Computed values

We ran r2SCAN+rVV10 with HSE06 band edges on silver indium sulfide (110) [I-42d] grown on zinc selenide (110) [F-43m] (remark: not checked against measurements) and found that its valence-band edge of AgInS<sub>2</sub> above that of ZnSe is -0.07 eV and its conduction-band edge of AgInS<sub>2</sub> above that of ZnSe is -0.96 eV.
We ran r2SCAN+rVV10 on Sr-terminated strontium zirconate (101) covered by tantalum(110) and found that its metal–substrate distance is 2.42 Å.
We ran r2SCAN meta-GGA on a film of TiRe on c-BN(110) and found that its interfacial energy is 3.14 J/m².
We ran r2SCAN with hybrid band edges on the a-YO<sub>1.09</sub>N<sub>0.27</sub>–4H-SiC interface (remark: a learned potential made the glass) and found that its valence-band edge of 4H-SiC above that of YO1.09N0.27 is 0.979 eV.
We ran r2SCAN+rVV10 on zirconia(111) [Fm-3m] on tristrontium silicate (101) [P4/ncc] and found that its ideal work of separation (W<sub>sep</sub>) is 1.67 J/m², its shortest interatomic distance across the interface is 1.95 Å and its dipole-induced potential shift at the interface is 1.76 eV.
When a-Al<sub>2</sub>O<sub>3</sub> covered by crystalline NbAlC<sub>2</sub>, with 4.5 interfacial O atoms per nm² is calculated with r2SCAN meta-GGA (remark: a learned potential made the glass; this method failed its lab check), the metal gate effective work function is 4.102 eV.
When a gallium selenide/Mo<sub>0.25</sub>W<sub>0.75</sub>Se<sub>2</sub> van der Waals heterostructure is calculated with r2SCAN+rVV10 with HSE06 band edges (remark: this method failed a lab check: barrier for holes), the valence-band edge of Mo<sub>0.25</sub>W<sub>0.75</sub>Se<sub>2</sub> above that of GaSe is 1.004 eV.
When a film of lanthanum monogermanide on InAlP<sub>2</sub>(110) is calculated with r2SCAN with HSE06 band edges (remark: this method failed its lab check), the electron barrier height is 0.88 eV and the hole barrier height is 1.35 eV.
We ran r2SCAN+rVV10 on magnesium phosphide (110) [Ia-3] on zinc telluride (110) [F-43m] and found that its ideal work of separation (W<sub>sep</sub>) is 1.23 J/m², its shortest interatomic distance across the interface is 2.33 Å and its dipole-induced potential shift at the interface is -0.63 eV.
We ran r2SCAN+rVV10 on nickel monoaluminide (110) [Pm-3m] on beryllium oxide (10-10) [P6<sub>3</sub>mc] (remark: this method failed a lab check: work of separation) and found that its ideal work of separation (W<sub>sep</sub>) is 0.59 J/m².
When palladium silicide (10-10) [P-62m] on magnesium hydride (100) [P4<sub>2</sub>/mnm] is calculated with r2SCAN+rVV10, the shortest interatomic distance across the interface is 1.66 Å and the dipole-induced potential shift at the interface is 0.62 eV.
We ran r2SCAN+rVV10 on Pnma TiSi(001) on P-3m1 CaMg2As2(0001) (remark: this method failed a lab check: work of separation) and found that its ideal work of separation (W<sub>sep</sub>) is 1.29 J/m².
When niobium phosphide (101) [I4<sub>1</sub>md] on molybdenum ditelluride (0001) [P6<sub>3</sub>/mmc] is calculated with r2SCAN+rVV10, the shortest interatomic distance across the interface is 2.97 Å and the dipole-induced potential shift at the interface is 0.28 eV.
When In0.375Ga0.625As0.375P0.125Sb0.5/In0.25Al0.5Ga0.25P0.6875Sb0.3125 on InP(001) is calculated with HSE06+SOC, the conduction-band edge of In<sub>0.25</sub>Al<sub>0.5</sub>Ga<sub>0.25</sub>P<sub>0.6875</sub>Sb<sub>0.3125</sub> above that of In<sub>0.375</sub>Ga<sub>0.625</sub>As<sub>0.375</sub>P<sub>0.125</sub>Sb<sub>0.5</sub> is 0.339 eV, the valence-band edge of In<sub>0.375</sub>Ga<sub>0.625</sub>As<sub>0.375</sub>P<sub>0.125</sub>Sb<sub>0.5</sub> above that of In<sub>0.25</sub>Al<sub>0.5</sub>Ga<sub>0.25</sub>P<sub>0.6875</sub>Sb<sub>0.3125</sub> is 0.581 eV, the theoretical band gap of In<sub>0.375</sub>Ga<sub>0.625</sub>As<sub>0.375</sub>P<sub>0.125</sub>Sb<sub>0.5</sub> is 0.563 eV and the theoretical band gap of In<sub>0.25</sub>Al<sub>0.5</sub>Ga<sub>0.25</sub>P<sub>0.6875</sub>Sb<sub>0.3125</sub> is 1.483 eV.
When palladium monotelluride (10-10) [P6<sub>3</sub>/mmc] on rhodium trifluoride (10-14) [R-3c] is calculated with r2SCAN+rVV10 (remark: this method failed a lab check: work of separation), the ideal work of separation (W<sub>sep</sub>) is 1.34 J/m².
We ran r2SCAN+rVV10 with HSE06 band edges on the niobium diantimonide (20-1) [C2/m]/boron nitride (110) [F-43m] interface (remark: this method failed a lab check: a barrier's change between two metals on one substrate) and found that its electron barrier height is 2.93 eV and its hole barrier height is 2.86 eV.